Computed values

formula  space group  method  min. optical phonon freq. at Γ (imag. as negative) [cm⁻¹]
Ti3TaRu4  P4/mmm  PBEsol  74.88